Simulation summary

Formula  Symmetry  System  Method  Remark  Result
Ru2Co5Cu5  P3m1  Au substituting for Co (site 5 of 5), 20% Au  DFT-r2SCAN  -  mean density of states in a window of roughly ±0.4 eV centred on E_F 0.667 states/eV per atom; spin polarisation near the Fermi level -10.28 %; net spin magnetization integrated over the cell 8.424 μ_B; highest spin magnetic moment among all atomic sites 1.987 μ_B
TmZnSn2  P4/nmm  -  PBEsol+U  -  net magnetic moment μ 0.27 μB per atom
Pb2CdSe3  P-3m1  (10-10) surface, 14.6 Å film  DFT-HSE06  -  electron affinity 3.69 eV
BaCaLaN2  P2/m  -  PET-OMat-S (machine-learned potential)  doubtful: it includes the strain energy of another functional's geometry  energy relative to the composition-weighted average of Ca2LaN2 and Ba2LaN2 in their R-3m forms -2.732 meV/atom
PtCo7Si3Ge  Pm  neutral interstitial boron atom, 24-site supercell  DFT-r2SCAN  -  largest atomic shift in the host crystal 0.407 Å
γ-TiAl  P4/mmm  Y substituting for Ti, 1 in 16  DFT-HSE06  -  mean density of states in a window of roughly ±0.4 eV centred on E_F 0.593 states/eV per atom
In2GaP2Sb  I-4m2  lead atom occupying an indium lattice site, site fraction 1/10  MS0  doubtful: it includes the strain energy of another functional's geometry  substitution energy E_sub 1.39 eV
CuPtSb  F-43m  (110) face, 12.9 Å thick  HSEsol  doubtful: it includes the strain energy of another functional's geometry  E_surf 1.04 J m⁻²
Ba3HfSn2O9  P-3m1  indium atom occupying a tin lattice site, site fraction 1/6  vdW-DF-cx  doubtful  net spin magnetization integrated over the cell 0.915 μ_B
Pd4Au3Al  I4/mmm  neutral vacancy on the palladium sublattice, 32-site supercell  HISS  -  mean density of states in a window of roughly ±0.4 eV centred on E_F 0.196 states/eV per atom
Mo3Ag  Cmmm  -  DFT-PBEsol  -  polycrystalline transverse sound velocity 2.195 km/s; θ_D from elastic constants 295.6 K
IrAsTe  Pca21  (010) face, 18.5 Å thick  HISS+SOC  -  IP 5.55 eV
HfSnPtSe6  R3  two-dimensional (2D) nanosheet, 2-layer stack  HISS  -  calculated direct band gap 2.260 eV; harmonic mean of the directional hole effective masses 0.345 m_0
Ag9PdCu6  R3m  middle pair  r2SCAN+SOC  doubtful  mean density of states in a window of roughly ±0.4 eV centred on E_F 0.251 states/eV per atom
BaSrW2O8  I-4m2  -  SevenNet-l3i5 (machine-learned potential)  -  single-crystal elastic constant C44 15.78 GPa; Poisson's ratio ν_H in the Hill approximation 0.383; polycrystalline P-wave velocity 3.606 km/s; polycrystalline transverse sound velocity 1.570 km/s; θ_D from elastic constants 197.9 K
Pu2Ni2In  P4/mbm  (100) face, 10.6 Å thick  DFT-PBEsol  not the ground state  highest spin magnetic moment among all atomic sites 4.924 μ_B
Y6Rh5Ga  Immm  (001) face, 7.2 Å thick  N12  doubtful: it includes the strain energy of another functional's geometry  E_surf 1.42 J m⁻²
YNi2Cu4  I4/mmm  (101) surface, 7.6 Å film  DFT-PBEsol  -  electron work function 4.71 eV
AsP3  R3m  silicon atom occupying an arsenic lattice site, site fraction 1/16  HSE06+D3(BJ)  doubtful: it includes the strain energy of another functional's geometry  substitution energy E_sub -0.15 eV
Ti6GaSn2  P31m  neutral interstitial hydrogen atom, relative to the pure elements, supercell of 27 atoms  DFT-HSE06  doubtful: it includes the strain energy of another functional's geometry  formation energy E_f -0.76 eV
CaAg3Ga3  P21/m  -  SevenNet-l3i5 (machine-learned potential)  -  bulk modulus B_0 64 GPa
LuCuAs2  P4/nmm  cobalt atom occupying a copper lattice site, site fraction 1/8  DFT-HSE06  -  substitution energy E_sub -0.07 eV
In2Ga3AsSb4  Cm  neutral antimony on the gallium site (site 2 of 3), 30-site supercell  optPBE-vdW  doubtful  net spin magnetization integrated over the cell 0.445 μ_B; highest spin magnetic moment among all atomic sites 0.039 μ_B
Hg5S2Te3  F222  -  optB86b-vdW  -  calculated energy separation between the highest filled and lowest empty states 0.000 eV
TiNi2Te3  P21/m  Nb substituting for Ti, 1 in 4  rev-vdW-DF2  doubtful: it includes the strain energy of another functional's geometry  substitution energy E_sub 0.65 eV
La2CoPtGe4  Amm2  (010) surface, 10.7 Å film  SevenNet-0 (machine-learned potential)  -  E_surf 0.88 J m⁻²
Cs2UBr6  Fm-3m  tantalum atom occupying a uranium lattice site, site fraction 1/4  DFT-PBEsol  doubtful  net spin magnetization integrated over the cell 7 μ_B
Ta2Co3Cu3  Cm  (010) face, 9.0 Å thick  DFT-PBEsol  -  mean density of states in a window of roughly ±0.2 eV centred on E_F 0.888 states/eV per atom
Ir2Si  Fm-3m  (111) surface, 12.9 Å film  HSEsol  -  electron work function 5.47 eV
LaVO4  I41/a  (001) face, 14.8 Å thick  DFT-r2SCAN  -  IP 7.07 eV
HfTiCo2Cu2Al2  P-4m2  neutral vacancy on the aluminum sublattice (14-fold site), relative to the pure elements, supercell of 32 atoms  DFT-r2SCAN  -  formation energy E_f 3.29 eV
Hf2WSi2  P4/mbm  (100) face, 9.9 Å thick  MS-PBEl  doubtful: it includes the strain energy of another functional's geometry  E_surf 2.66 J m⁻²